PET-OMat-S+D3(BJ) (machine-learned potential) gives ScSiTe3 (space group P-31m) a formation energy from the elements of -0.7 eV atom⁻¹.

AM05 gives Al4InSbAs4 (space group Imm2) (+0.5% biaxial strain in the (001) plane) a calculated bandgap of 0.9 eV.

hybrid DFT (HSE06) gives IrC (space group P63/mmc) (on the lattice of IrB) (remark: doubtful; without LO-TO splitting) a highest-frequency Γ mode without LO–TO splitting of 87 cm^-1.

hybrid DFT (HSE06) gives IrRh2Al4 (space group Cmmm) a density of states within about 0.2 eV of the Fermi energy of 0.291 states/eV per atom.

DFT (r2SCAN) gives KCsMg2P2 (space group P4mm) a volumetric mass density of 2.837 g/cm³, a mean nearest-neighbor separation of 2.915 angstrom, a unit cell dimension a of 4.469 angstrom, a lattice parameter c of 8.281 angstrom and a mean distance d_avg of the 9 nearest atoms from the Cs site of 3.710 angstrom.

TASK predicts that Sc2Se (space group P6_3mc) (on the lattice of Sc2S) has a density of states within about 0.2 eV of the Fermi energy of 0.843 states/eV per atom.

PBEsol+DMFT gives Ag3Ni5 (space group Cmmm) a largest lasting magnetic moment of any d shell in the paramagnetic regime of 0.453 μ_B, a max. d-shell μ_inst of 1.023 μ_B and a QP mass enhancement of 3.045.

HSE03 predicts that Co2ZrGe2 (space group I4/mmm) (-0.8% biaxial strain in the (110) plane) has a cell volume per atom of 14 Å³/atom.

DFT (r2SCAN) gives LaCuAl3 (space group Fmm2) a density of states within about 0.4 eV of the Fermi energy of 0.286 states/eV per atom and an ω_max(Γ) of the simulation cell of 331.6 cm^-1.

hybrid DFT (HSE06) predicts that Al3Mo2Mn (space group Cmmm) (remark: not the ground state) has a net spin moment of 0.0 Bohr magnetons per atom.

PET-MAD-S 1.6 (machine-learned potential) gives Cs5CuSbAs (space group R3m) (remark: without LO-TO splitting) a highest-frequency Γ mode without LO–TO splitting of 251 cm^-1.

SevenNet-l3i5 (machine-learned potential) gives CsLiGeF6 (space group P312) (+1.5% biaxial strain in the (0001) plane) a frequency of the lowest Γ-point optical mode (negative values denote imaginary frequencies) of 50.64 cm^-1.

DFT-PBEsol gives In2GaAlN4 (space group P3m1) a cell volume per atom of 13 Å³/atom.

DFT-PBEsol predicts that La2LuAlO6 (space group R-3) has a frequency of the lowest Γ-point optical mode (negative values denote imaginary frequencies) of 54.43 cm^-1, a ⟨ε∞⟩ of 4.852, an orientationally averaged refractive index in the long-wavelength limit of 2.203 and a linear birefringence (e-ray index minus o-ray index) of -0.098.

hybrid DFT (HSE06) predicts that InTi2ScN (space group P4/mmm) has a calculated bandgap of 0.0 eV.

hybrid DFT (HSE06) predicts that BaAu2O2 (space group I41/amd) (remark: without LO-TO splitting) has a highest-frequency Γ mode without LO–TO splitting of 545 cm^-1.

DFT (r2SCAN) gives Pb2TaO4 (space group I4/mmm) (at 2 GPa) a density of states within about 0.2 eV of the Fermi energy of 0.383 states/eV per atom.

DFT (r2SCAN) predicts that WAs2 (space group P6_3/mmc) has a cell volume per atom of 19 Å³/atom.

DD-r2SCANH predicts that Rb2SBr6 (space group Fm-3m) has a calculated bandgap of 3.0 eV.

SevenNet-0 (machine-learned potential) predicts that InAu2Ag (space group P4/mmm) (remark: doubtful: the cell and its end members may not have kept one structure) has a formation energy referenced to the Pm-3m phases of Ag3In and Au3In of -37.15 meV per atom.

DFT-PBEsol gives AuV (space group P4/nmm) a bulk elastic modulus of 193 GPa.

hybrid DFT (HSE06) gives MgLaAu2Zn2 (space group P-3m1) a density of states within about 0.2 eV of the Fermi energy of 0.503 states/eV per atom, a GH of 12.94 GPa, a VRH-averaged elastic modulus E of 36.80 GPa, a second-order elastic constant C11 of 139.6 GPa, a second-order elastic constant C12 of 73.57 GPa and a second-order elastic constant C13 of 48.15 GPa.

EAM (force field) predicts that AuPt5 (space group P4/mmm) (-2.4% biaxial strain in the (001) plane) has a frequency of the lowest Γ-point optical mode (negative values denote imaginary frequencies) of 45.89 cm^-1.

DFT (r2SCAN) predicts that LiNaK2SSe (space group Pmm2) (+1% biaxial strain in the (100) plane) has a unit cell dimension a of 4.522 angstrom, a b lattice parameter of 4.598 angstrom, a lattice parameter c of 7.409 angstrom, a volumetric mass density of 2.362 g/cm³, a mean nearest-neighbor separation of 2.917 angstrom and a minimum first-shell distance around K of 3.263 angstrom.

DFT (r2SCAN) predicts that Ga2Hf5C3 (space group R-3m) (at 12 GPa) (remark: without LO-TO splitting) has a highest-frequency Γ mode without LO–TO splitting of 665 cm^-1.

hybrid DFT (HSE06) predicts that Ca2CuSi (space group Fm-3m) (on the lattice of Ca2AgSi) has a density of states within about 0.2 eV of the Fermi energy of 0.363 states/eV per atom and a mean Fermi velocity ⟨vF⟩ of 6.048 10⁵ m/s.

GFN1-xTB (tight binding) gives GeSi11C2 (space group R3m) (-1.6% uniaxial strain along [0001]) a density of states within about 0.4 eV of the Fermi energy of 0.117 states/eV per atom.

r2SCAN+D4 gives In7N2P4As (space group R3m) (-1.5% uniaxial strain along [11-20]) a calculated bandgap of 0.0 eV.

optB86b-vdW predicts that Lu2Se3 (space group P-3m1) has a calculated bandgap of 1.7 eV.

DFT (r2SCAN) gives NaICl2 (space group C2/c) (+2% biaxial strain in the (001) plane) a strain energy of 1.429 meV per atom and a direction-averaged in-plane stress σip (positive for tension) of 0.354 GPa.

Experimentally, MgO (Fm-3m) has a cohesive energy of 998 kJ/mol (heats of formation). AFQMC predicts that wurtzite MgO has an atomization energy per atom of 5.086 eV atom⁻¹.

PET-OMAD-S (machine-learned potential) gives Na2AlGaS4 (space group I-4) a second-order elastic constant C44 of 20.81 GPa, a Poisson's ratio (Voigt–Reuss–Hill average) of 0.327, a polycrystalline longitudinal sound velocity of 4.579 km/s, an isotropic aggregate VS of 2.324 km/s and a θD from elastic constants of 275.1 K.